Computed values

Calculations on the TS of the protolysis Hf(NH₂)I₃(g) + NH₃(g) → Hf(NH₂)₂I₂(g) + HI(g) (via the spin-singlet route) with ωB97X-D3(BJ) yield a Hf-I distance (breaking bond) of 3.55 Å, a Hf-I Mayer bond order (breaking bond) of 0.21, a H-N distance (breaking bond) of 1.81 Å, a H-N Mayer bond order (breaking bond) of 0.11, a Hf-N distance (forming bond) of 2.06 Å and a Hf-N Mayer bond order (forming bond) of 1.01.
Calculations on a Pd_C center in vanadium aluminium carbide (V₂AlC) in P6₃/mmc, hexagonal with RPBE on r²SCAN geometries (remark: not checked against measurements) yield a solution energy (against bulk Pd and diamond) of 5.59 eV.
Calculations on GaEt3 adsorbed on fluorinated β-Ga2O3(010), with 2.9 terminal F and 8.7 bridging F per nm² (molecular adsorbate, areal density 0.73 nm⁻²) with ωB97M-V//r²SCAN+rVV10 (remark: not checked against measurements; the surface is metastable, as it has a lower form; at best metastable, as a reacted form is lower in r2SCAN+rVV10) yield an adsorption energy (negative if bound) of -1.20 eV.
With ωB97M-V/SMD//B3LYP-D4, we obtain for the first transition state in the aqueous cleavage of the Si-C bond of Si(OH)3-CH2F (a cluster model of a low-k film, as made or after a plasma) by F⁻ (3 further explicit waters, etchant at 1 mol/L, associative path; at this point: Si-F forms) a Si-C Wiberg bond order (bond to the leaving group) of 0.73, an intrinsic atomic orbital charge on the central Si of 1.81 e, an intrinsic atomic orbital charge on the leaving C of -0.38 e and a Si-F Wiberg bond order (forming bond) of 0.18.
Calculations on an O atom (bonded to 2 In and 2 Ga; 2.82 Å from the defect) at an O vacancy holding two H (charge 0; as two H on metals; the missing O was bonded to 2 In, 1 Ga and 1 Zn; nearest metals Zn at 1.7 Å, Ga at 2.0 Å, In at 2.8 Å, In at 2.8 Å and In at 3.2 Å) in amorphous InGaZnO_x (In/Ga/Zn molar ratio 3/2/1) with LAK on r²SCAN geometries (remark: such values missed their lab check; a learned potential made the glass; includes a lasting rearrangement of the glass) yield a quadrupole coupling C_Q of ¹⁷O of 4.76 MHz.
With optB88-vdW//rev-vdW-DF2, we obtain for SiH3CH3 adsorbed on Si-terminated C54-TiSi2(111) precovered with 3.9 (Cp) per nm² (A = 1.82 nm²) (remark: the same calculation in rev-vdW-DF2 missed its lab check on clean surfaces; the layer has a lower arrangement that the search missed; the clean surface's cell may differ in width; it binds differently on the clean surface) a change in adsorption energy from the clean surface (positive if weaker) of -0.01 eV.
With DFT-HSE06, we obtain for a V_Al-C_N pair in 2H-aluminium nitride (total magnetization (μB): 1 for q = -1, 0 for q = -2) (remark: one charge is never the lowest (negative U)) a mass-weighted displacement ΔQ between the charge states (-1/-2) of 1.15 amu^½ Å and a largest displacement of an atom between the charge states (-1/-2) of 0.13 Å.
With r²SCAN+rVV10, we obtain for the reaction Ga-O-H* + Zr(NMe2)4 → Ga-O-Zr(NMe2)3* + HNMe2 (next cycle's ligand exchange; following O-H* + GaMe3 → O-GaMe2* + CH4 and then O-GaMe2* + H2O → O-GaMe(OH)* + CH4 and then O-GaMe(OH)* + H2O → O-Ga(OH)2* + CH4; the grafted Ga is bonded to one O and one OH of the surface) on hydroxylated α-cristobalite SiO₂(101) (single silanols, 4.9 OH/nm²) (simulation cell of area 1.63 nm²) (remark: other bonds change too; the starting surface has a lower form) a calculated gap of the thin slab with its surface states (at the transition state) of 3.73 eV and a calculated gap of the thin slab with its surface states (after the step, with any gaseous product gone) of 3.77 eV.
Calculations on a knocked-on hafnium atom in hafnium(IV) oxide (HfO₂) (monoclinic baddeleyite, a < b < c, β = 99°, 7-fold coordinated by O, 192-atom cell at 0 K, recoil about 3° off [001] and 31° from the nearest bond direction, path passing 1.1 Å from the O atom 1.8 Å ahead, single trajectory at 39.1 eV recoil energy) with r²SCAN molecular dynamics yield a time of the highest potential energy of 135.7 fs, a distance of the struck atom from its site (at the highest potential energy) of 3.76 Å, a closest Hf-Hf approach in the cell of 2.30 Å, a closest Hf-O approach in the cell of 1.67 Å and a closest O-O approach in the cell of 2.06 Å.
With optB86b-vdW on r²SCAN geometries, we obtain for a Nb_Ti center in titanium(IV) carbide (TiC) in Fm3̄m, cubic (Δμi ≤ 0 and vacancy E_f ≥ 0 as the only bounds on the rich limits, no limits from other compounds) (remark: not checked against measurements) a solution energy (Ti-rich, Nb from bulk Nb) of -0.81 eV and a solution energy (C-rich, Nb from bulk Nb) of -1.67 eV.
With DFT-PBEsol, we obtain for nickel monogermanide (NiGe) in Pnma, orthorhombic (MnP-type phase, lattice parameters b < a < c, shear deformation in the (010)[100] system with relaxation of the other stresses) a true shear stress (at 1.4% shear strain) of 1.67 GPa, a true shear stress (at 3.5% shear strain) of 4.12 GPa, a true shear stress (at 7% shear strain) of 7.92 GPa, a true shear stress (at 10.5% shear strain) of 11.1 GPa, a true shear stress (at 14% shear strain) of 13.2 GPa and a true shear stress (at 15.8% shear strain) of 13.7 GPa.
Calculations on AlH(acac) adsorbed on Pt(111) (acac: acetylacetonate) with r²SCAN+rVV10//rev-vdW-DF2 (remark: the same calculation in rev-vdW-DF2 missed its lab check; a pose with a barely broken bond is lower; some starts fell apart, so it may be short-lived) yield a formation energy (against Al(s), CH4(g), H2O(g) and H2(g)) of 1.83 eV.
Calculations on an O atom (bonded to 2 In and 2 Zn; 3.09 Å from the defect) at an O vacancy (charge +2; the missing O was bonded to 2 In and 2 Zn; nearest metals Zn at 2.4 Å, In at 2.5 Å, Zn at 2.7 Å, In at 2.8 Å and Zn at 2.9 Å) in amorphous In-Zn oxide (In:Zn = 1:1) with DFT-r2SCAN (remark: not checked against measurements; a learned potential made the glass; without the cell's charged background, about 0.2 eV higher per unit of positive charge; with the core hole its sign may differ) yield an initial-state O 1s binding-energy shift (relative to its element's mean in the defect-free film) of -0.32 eV and an initial-state O 1s binding-energy shift (relative to the same atom without the defect) of 0.08 eV.
Calculations on C on O's site with added H near the interface of amorphous SiO2 on β-Ga2O3(-201) (3.2 Å into the β-Ga2O3 from interface 1) with DFT-HSE06 (remark: one site in one model) yield a net spin moment (charge state +2) of 1 μB and a largest Hirshfeld spin of one atom, on C (charge state +2) of 0.42 μB.
With DFT-r2SCAN, we obtain for a Ga atom (bonded to 4 O; 3.45 Å from the defect) at interstitial H (charge -1; as a hydroxyl; nearest metals Ga at 2.3 Å, Ga at 2.6 Å, In at 2.6 Å, In at 2.9 Å and Ga at 3.1 Å) in amorphous In-Ga oxide (In:Ga = 1:1) (remark: such values missed their lab check; a learned potential made the glass; metals trap two of the electrons, and in HSE06 such forms are almost never as stable as charge +1; includes a lasting rearrangement of the glass) a quadrupole coupling C_Q of ⁷¹Ga of -10.9 MHz and a field-gradient asymmetry η of 0.47.
Calculations on [VO(NH₃)(OH)(H₂O)₃]⁺(aq) (distorted octahedral, S = 1/2) with ωB97M-V/SMD//B3LYP-D4 with no outer waters yield a spin population on V of 1.12.
With r²SCAN+rVV10//rev-vdW-DF2, we obtain for N(CH₃)₂-precovered (3.7 nm⁻²), Si-terminated Mo₃Si(110) with adsorbed SiH₂CH₃ (A = 1.35 nm²) (remark: the same calculation in rev-vdW-DF2 missed its lab check on clean surfaces; the layer rearranges into a higher form than its reference, and a lower one may exist; the search may have missed a lower arrangement of the layer) a formation energy (against CH4(g), SiH4(g) and H2(g)) of -0.85 eV and a change in adsorption energy from the clean surface (positive if weaker) of 0.35 eV.
With harmonic transition-state theory on rev-vdW-DF2, we obtain for the reaction SiH3N(CH3)2* → N(CH3)2* + SiH3* on Si-terminated CoSi2(111) precovered with 3.4 acac per nm² (1.49 nm² cell, acac: acetylacetonate) (remark: this method missed its lab check on clean surfaces' barriers; the surface itself rearranges; the layer rearranges into a lower form than its reference; an adsorbed state may be short-lived; it may split as it lands; the layer has a lower arrangement that the search missed; counts from the reactant's rearranged layer; the top may be too high, as its layer is in a higher form than the reactant's; may be too fast, as any rise to the separated fragments isn't counted) a log10 of the forward rate constant in s⁻¹ (200 °C) of -8.1, a log10 of the forward rate constant in s⁻¹ (300 °C) of -5.1 and a log10 of the forward rate constant in s⁻¹ (400 °C) of -3.0.
With rev-vdW-DF2, we obtain for the reaction Al(acac)I* → Al(acac)* + I* on Al/Cu-terminated θ-CuAl2(101) (acac: acetylacetonate) (remark: this method missed its lab check) an activation barrier from the adsorbed reactant of 0.43 eV.
Calculations on gaseous MnCp(C2H4)(CO)2 (name: dicarbonyl(cyclopentadienyl)(ethylene)manganese) with ωB97M-V without VV10//ωB97X-D3(BJ) yield a dipole moment of 2.37 D.
Calculations on the reaction Si-CH3 + CH3OH → Si-OCH3 + CH4 of one molecule with one Si-CH3 bond in OSG network (SiCOH) of composition Si₃₀C₁₀O₅₅H₃₀ with a third as many CH3 groups as silicon atoms (single typical site: bond length 1.84 Å, Si under attack with 3 O and 1 C neighbors, departing C with 3 H and 1 Si neighbors and angles to the bond of 109°, 111° and 112°) with r²SCAN+rVV10 (remark: not checked against measurements; the glass is a bond-switching model) yield an energy of the molecule beside the bond before it reacts (relative to the free gas and the empty glass) of -0.41 eV.
With DFT-r2SCAN, we obtain for Fe on Ta's site in Ta4N3 in I4/mmm (vacancy-ordered rock-salt structure, the lowest of the inequivalent sites) a Bader charge of Fe of 0.63 e, a magnetic moment of Fe of 2.97 μB, a relaxation volume of -1.7 Å³, a shortest Fe-N distance of 2.23 Å and a shortest Fe-Ta distance of 2.76 Å.
Calculations on N on O's site next to a vacancy of Zn in wurtzite ZnO in P63mc (net spin 2 μB at charge +1 and 1 μB at charge 0, in a metastable form at charge +1) with DD-r²SCAN + one-dimensional multiphonon theory with HSE06 coupling (remark: one charge is never the lowest (negative U); from an extrapolated curve; other routes probably dominate; such values missed their lab check badly, and real capture can be far faster) yield a direct multiphonon capture cross-section at 300 K (electron capture at charge +1) of 1.8e-17 cm².
Calculations on an Y_Hf-F_O pair in ordered Hf₀.₅Zr₀.₅O₂ in Pc, monoclinic (polar orthorhombic phase, Hf and Zr in alternate (001) planes, charge -1, spin 1/2, on the O site with 1 Hf and 2 Zr at a mean 2.11 Å, about C1 symmetry, nucleus: Hf with 7 O at 2.06 to 2.23 Å, 3.39 Å from the atom with the most spin) with DFT-HSE06 (remark: hardly checked against measurements for such a metal; this charge is never the stable one; the isotropic part lacks core polarization) yield an isotropic ¹⁷⁷Hf hyperfine coupling a of 27.8 MHz and an axial ¹⁷⁷Hf hyperfine coupling b (A∥ = a + 2b) of -0.84 MHz.
With PBEsol on HSE06 geometries, we obtain for a P_In-P_In pair in zinc-blende indium monophosphide in F4̄3m, cubic (charge -1, spin 1/2, about C1 symmetry, nucleus: P with 3 P at 2.22 to 2.26 Å, part of the defect, 4.81 Å from the atom with the most spin) (remark: this charge is never the stable one) a net spin on the atom (in its Voronoi cell) of 0.007 electrons.
With LAK on r²SCAN geometries, we obtain for an O atom (bonded to 1 Ga and 3 Zn; to 3 Zn without the defect; 3.99 Å from the defect) at an O vacancy with one H 3.9 Å away (charge -1; as H on metal; the missing O was bonded to 1 Ga and 3 Zn; the metals nearest to the vacant site are Zn at 1.5 Å, Zn at 1.6 Å, Zn at 1.8 Å, Zn at 2.0 Å and Zn at 3.3 Å) in amorphous oxide of Ga and Zn in the atomic ratio 1:2 (remark: such values missed their lab check; a learned potential made the glass; metals trap two of the electrons, and in HSE06 such forms are almost never as stable as charge +1) a quadrupole coupling C_Q of ¹⁷O of 2.52 MHz.
Calculations on the short-circuited Mo(110)/Pca2_1-HfO₂(001)/Mo(110) heterostructure (8 cation planes thick, bcc Mo strained to fit the film, abrupt single-domain model, polarization counted from cubic fluorite, with 1/2 N added for each outermost cation at its top interface, polarized toward the top interface) with LDA on r²SCAN+rVV10 geometries (remark: not checked against measurements) yield a shift of the top interface's electron barrier from the stoichiometric interface's of -0.49 eV.
Calculations on the gas-phase dissociative electron attachment e⁻ + Cu(acac)(C2Me2) → Cu(C2Me2) + acac⁻ (C2Me2: 2-butyne, acac: acetylacetonato) with PBE0-D3(BJ)//ωB97X-D3(BJ) (remark: not checked against measurements) yield a thermochemical threshold energy at 0 K of 1.80 eV.
Calculations on the gas-phase oxidative addition Ru(CH3)Cp(CO) + GeH4 → RuH(GeH3)(CH3)Cp(CO) with r²SCAN-D4//ωB97X-D3(BJ) (remark: the same calculation in ωB97M-V missed its lab check on transition metals' reaction enthalpies) yield a reaction enthalpy at 298 K of -152.6 kJ/mol.
With r²SCAN+rVV10, we obtain for Sr/W co-substituted Pca2₁ ZrO₂ (Sr on 6.25% of cation sites, W on 6.25% of cation sites) (σ = 0, Zr₂₈Sr₂W₂O₆₄ SQS (one configuration), homogeneous P reversal through Pbcm, O anions traversing the metal planes) (remark: not checked against measurements) a switching barrier of 112.2 meV per formula unit, an energy of the reversed state relative to the start, with the dopants left in place of 0.8 meV per formula unit and a spontaneous polarization (half the charge switched along c) of 67.8 μC/cm².
With DFT-r2SCAN, we obtain for a freestanding 2.33-nm-thick (110)-oriented thin film of OsAl in Pm3̄m, cubic (decomposed using atomic-sphere projections, conduction along [001] at 300 K, film of 11 atomic planes) a share of the ballistic conductance (layer 1 from the top, Al/Os) of 10.9 %, a share of the ballistic conductance (layer 2 from the top, Al/Os) of 9.4 %, a share of the ballistic conductance (layer 3 from the top, Al/Os) of 7.7 %, a share of the ballistic conductance (layer 4 from the top, Al/Os) of 8.7 %, a share of the ballistic conductance (layer 5 from the top, Al/Os) of 8.8 % and a share of the ballistic conductance (layer 6 from the top, Al/Os) of 8.8 %.
Calculations on the mean spectrum of 8 random O atoms in amorphous oxide of In and Zn in the atomic ratio 1:2 (quenched, defect-free, sample ID 2, 1 eV broadening applied, energy calibrant: measured ZnO peak) with r²SCAN with a full core hole (remark: such values missed their lab check; a learned potential made the glass) yield an onset of the O K-edge absorption (where the cross-section reaches 0.25 Mb) of 531.79 eV, a centroid of the O K-edge absorption (over 528 to 548 eV) of 538.42 eV, a peak energy of the O K-edge absorption (1st of 2 peaks) of 533.7 eV and a peak energy of the O K-edge absorption (2nd of 2 peaks) of 537.4 eV.